[r²SCAN+rVV10] single Cr adatom on suspended single-layer 1H-MoS2 containing one S vacancy in its upper face, at 6% biaxial tension, at the transition state for passing through: height above the sheet's mid-plane = 0.40 Å, Bader charge of Cr = 0.90 e, Hirshfeld moment of Cr = 2.54 μB, net spin moment = 2 μB, shortest Cr-S distance = 2.28 Å, shortest Cr-Mo distance = 2.44 Å
[r²SCAN+rVV10] single Ca atom on suspended single-layer 1T-SnS2 with one V_S in the top face, where it lands from below (remark: this method missed its lab check): height above the sheet's mid-plane = -3.18 Å
[r²SCAN+rVV10] single Pb atom on suspended single-layer 1T-ZrS2 with one V_S in the top face, where it lands from below (remark: this method missed its lab check): height above the sheet's mid-plane = -3.26 Å
[r²SCAN+rVV10] one Cs atom on unsupported monolayer hexagonal BN containing a Stone-Wales defect, at the transition state for passing through (remark: the atom heals the defect): height above the sheet's mid-plane = -0.11 Å, Bader charge of Cs = 0.77 e, Hirshfeld moment of Cs = 0.12 μB, net spin moment = 1 μB, shortest Cs-B distance = 2.43 Å, shortest Cs-N distance = 2.49 Å
[r²SCAN+rVV10] free-standing monolayer 1T-PtSe2 with one Pt vacancy and one adsorbed Cs atom, where it lands from above (remark: this method missed its lab check): height above the sheet's mid-plane = 4.07 Å
[r²SCAN+rVV10] one hydrogen atom on free-standing monolayer hexagonal BN with a Stone–Wales defect, the relaxed defect's two sides differ, and one is called the upper, at its deepest site (remark: bonds of the sheet break open; new bonds form within the sheet; the atom heals the defect): height above the sheet's mid-plane = 1.43 Å, Bader charge of H = 0.20 e, magnetic moment in the PAW sphere of H = 0.08 μB, shortest distance from the guest H to the sheet's N = 1.13 Å, largest displacement of an atom of the sheet = 1.04 Å, net spin moment = 1 μB